Computed values

With rev-vdW-DF2, we obtain for atomic S on the Al-terminated γ-TiAl(110) surface (indices of the four-atom cell, 1.5 S atoms/nm², most stable site) a Δr_max (host atoms) of 0.23 Å and a host-lattice distortion energy E_dist of 0.23 eV. With TASK, we obtain for a Si vacancy near the SiO₂/Si(111) interface (1.9 Å into the Si from interface 1, at a site bonded to 4 Si) (remark: one site in one model; a nearby site is lower; a lower state of another sort isn't counted; the same calculation in HSE06 missed its lab check) a U_eff (q = +1) of 0.19 eV and a U_eff (q = 0) of 1.08 eV. With r2SCAN, we obtain for a defect pair of a lanthanum-on-hafnium substitution and a titanium-on-hafnium substitution (LaHf–TiHf) in HZO (Pc, monoclinic) (an ordered alloy, in its lowest form at each charge) (remark: the pair may not be bound; not checked against measurements) a relaxation volume for q = -2, EF at the VBM of 14.7 Å3 and a relaxation volume of the defect with charge -2, electron chemical potential at the CBM of 10.5 Å3. Calculations on the reaction Hf(CH3)(Cp)* → Hf(Cp)* + CH3* on Si-terminated HfSi(210) (axes b < c < a) with rev-vdW-DF2 (remark: this method puts whole depositions too far uphill) yield a reaction energy E_rxn, non-interacting separate adsorbates of 0.99 eV. Calculations on a free-standing 1.19 nm thick (101) film of molybdenum disilicide (I4/mmm, tetragonal) (12 atomic layers, both faces Si-terminated and cut 0.99 Å above the next Mo layer, with 7.4 H atoms/nm² adsorbed in an ordered layer on the top face) with RPBE on rescaled r2SCAN geometries yield a Fermi-level DOS normalized per conductor atom of 0.366 states/(eV atom). With optB88-vdW//rev-vdW-DF2, we obtain for the reaction SiH4* → SiH3* + H* on Mo(321) precovered with 6.3 I per nm² (1.11 nm² cell) (remark: the same calculation in rev-vdW-DF2 missed its lab check on clean surfaces' barriers; an adsorbed state may be short-lived; it may split as it lands) an activation energy (Ea) relative to the adsorbed reactant state of 0.02 eV. With r2SCAN, we obtain for vanadium aluminum carbide (P6₃/mmc, hexagonal) (MAX-phase structure, in shear on (10-10) along [-12-10], other stresses relaxed) a true (Cauchy) shear stress when sheared by 1.4% of 1.85 GPa, a true (Cauchy) shear stress when sheared by 3.5% of 4.52 GPa, a true (Cauchy) shear stress when sheared by 7% of 8.86 GPa, a true (Cauchy) shear stress when sheared by 10.5% of 13.3 GPa, a true (Cauchy) shear stress when sheared by 14% of 17.5 GPa and a true (Cauchy) shear stress when sheared by 17.5% of 21.0 GPa. With TASK, we obtain for vacant N site near the boundary between SiO₂ and GaN(1-100) (0.5 Å into the GaN from interface 1, at a site bonded to 3 Ga + 1 Si) (remark: one site in one model; the defect moves or rebonds away from this site; includes a wider rearrangement of the stack; the same calculation in HSE06 missed its lab check) a (+3/+1) charge transition level above the VBM of GaN of 1.29 eV. Calculations on an isolated Y adatom on Pt(111) with transition-state theory on RPBE with r2SCAN+rVV10's prefactor (remark: the same calculation in r2SCAN+rVV10 missed its lab check on barriers; only a scale, as the barrier is under 3 kT) yield a jump rate per path along the easiest diffusion direction at 400 °C of 1.9e+11 s⁻¹. With RPBE on r2SCAN geometries, we obtain for nickel diffusion via vacancies in aluminum (Fm-3m, cubic) (on Al's site, paired with a vacancy of Al) (remark: not checked against measurements) a migration barrier in all three dimensions of 0.81 eV, a peak energy of the highest impurity–vacancy exchange step, measured from the most strongly bound impurity–vacancy pair of 0.81 eV and an Eb(solute–vacancy), with Eb > 0 for attraction of -0.05 eV. Calculations on a Ti atom (bonded to 5 N at 2.04 to 2.33 Å, 1 O at 2.12 Å and 1 Cl at 2.48 Å; bonded to the added Cl; in the electrode's outer plane) at interstitial Cl (2.3 Å into the monoclinic ZrO2(010) from the electrode's outer plane) in a stack of m-phase ZrO₂(010) film between TiN(001) contacts with 5.5 added oxygen atoms per square nanometer with r2SCAN (remark: one small model of the interface) yield a ground-state net Bader charge on the titanium atom of 2.03 e. Calculations on a Cl atom (bonded to Hf of the surface; accepting an H bond from O; Cl-surface Hf 2.56 Å) of reacted Si2Cl6 (split into Cl4Si2 (on O) and 2 × Cl (on Hf)) on hydroxylated m-HfO₂(-111) with 2.3 terminal OH, 2.3 bridging OH and 2.3 H₂O per nm² (coverage 0.76 per nm²) with r2SCAN+rVV10 (remark: other products may be lower) yield an accepted H-bond length (H···acceptor, O donor) of 2.48 Å and a height h above the top non-H atom of the adsorbate-free slab of 0.6 Å. With harmonic transition-state theory on optB88-vdW//rev-vdW-DF2, we obtain for SiH₃Cl* → SiH₂Cl* + H* on Co/Si-terminated CoSi(100) with 3.2 Me-amd per nm² (1.56 nm² cell, Me-amd: N,N'-dimethylacetamidinate) (remark: the same calculation in rev-vdW-DF2 missed its lab check on clean surfaces' barriers; the layer has a lower arrangement that the search missed; the surface itself rearranges; the layer rearranges into a higher form than its reference, and a lower one may exist) a log10 of the probability of reaction per impinging gas molecule at 300 °C, provided the layer does not block it of -0.2. Calculations on a defect pair of substitutional gold and a vanadium interstitial defect in c-silicon (charge -1, spin 3/2, about C3v symmetry, nucleus: V with 9 Si at 2.49 to 2.72 Å and 1 Au at 2.61 Å, part of the defect and with the most spin) with DD-PBE0 on HSE06 geometries (remark: sensitive to the k-mesh) yield a N↑ − N↓ in the atom's Voronoi cell of 2.127 electrons. With HSE06 on r2SCAN geometries, we obtain for tungsten-doped Ga₂O₃ in the α (R-3c) phase (W on 6.25% of Ga sites, 2.6×10²¹ W atoms per cm³) (periodic array of neutral dopants, at the undoped r2SCAN lattice, no spin-orbit coupling) (remark: not checked against measurements) a calculated band gap of the pristine host of 4.616 eV. With B3LYP-D4/C-PCM, we obtain for the breaking of the Si-N bond in a cluster model of SiBN, Si(NH₂)₃-NHBH₂, on reaction with HF₂⁻ in the aqueous phase (3 further explicit waters, etchant at 1 mol/L, associative path) (remark: this method missed its lab check; probably overstates the barrier, as another protonated group would leave first; ωB97M-V's Si-N barriers are far below those from measured etch rates) a rise in G at 25 °C evaluated between the same two points as the ωB97M-V barrier of 81.1 kJ/mol. Calculations on the antimony-doped silicon cluster model SiF₃–SbH₂ undergoing Si–Sb bond cleavage by HF₂⁻ (aq) (3 further explicit waters, etchant at 1 mol/L, associative path) with PBE0-D3(BJ)/SMD//B3LYP-D4 (remark: this method missed its lab check; the change with temperature is unreliable) yield a log10 of the per-bond transition state theory rate in s⁻¹ at 80 °C in 1 M etchant of 6.4. Calculations on the band of the Mo-Cl stretch of Cl bonded to Mo (mixed with the skeletal bend at Mo bonded to Cl, Ge and two O; one mode per cell) at the reacting site after the step Ge-H* + MoO2Cl2 → Ge-MoO2Cl* + HCl on Ge(111), with one H on each top Ge atom (1.2 nm² cell) with rev-vdW-DF2 (remark: the product may have lower forms) yield an average length of the stretching bonds of 2.265 Å. With DD-RSH-CAM, we obtain for a silver interstitial defect (Agᵢ) in β-silicon nitride (P6₃/m, hexagonal) (remark: a lower state may be missing; less sure for a partly filled d or f shell; a charge may not be stable; this method missed its lab check) a (+/0) defect level above the top of the valence band of 5.32 eV, a donor ionization energy (+/0) of 1.55 eV, an acceptor ionization energy (0/-) of 5.56 eV and a (0/-) defect level below the bottom of the conduction band of 1.31 eV. Calculations on the reaction Ca* + F* + HCOOH(g) → Ca(HCOO)* + HF(g) at a top Ca atom (originally bonded to 7 F) on CaF₂(111) slab (1.52 nm² cell) with rev-vdW-DF2//r2SCAN+rVV10 (remark: not checked against measurements) yield a reaction energy ΔE for taking up the ligand of 0.18 eV. Calculations on B on Al's site next to a vacancy of N in wurtzite AlN (P63mc) (charge -1, C1 symmetry, local vibrational mode: the only one, mostly of atoms other than the defect's B, in a phonon gap) with HSE06 at r2SCAN's lattice (remark: its lab check passed, but had no case like this) yield a harmonic vibrational wavenumber of 595 cm-1. Calculations on the tetragonal polymorph of Hf₀.₅Zr₀.₅O₂ (P42/nmc) with 9.38% of its cation sites taken by Sc and 9.38% by P (stress-free, one quasi-random Hf13Zr13Sc3P3O64 cell) with r2SCAN (remark: not checked against measurements; the tetragonal cell is distorted, and is tetragonal only on average) yield a smallest of the three pseudocubic lattice parameters of 5.037 Å, a pseudocubic lattice parameter bpc, with apc ≤ bpc ≤ cpc of 5.124 Å and a longest edge of the pseudocubic cell of 5.189 Å. Calculations on an W atom dissolved interstitially in amorphous In₂O₃ (Fermi level at mid-gap) with PBEsol on r2SCAN geometries (remark: not checked against measurements; a learned potential made the glass; the cell was lower at charge +4 and +5, which isn't counted) yield a preferred charge state of 6 e. With HSE06 on r2SCAN+rVV10 geometries, we obtain for (La, Sc) co-substituted perovskite BaTiO₃ (1 La on Ba sites and 1 Sc on Ti sites per 8 formula units) (one quasi-random cell, stress-free, space group R3m) (remark: not checked against measurements) a calculated bandgap of 3.87 eV.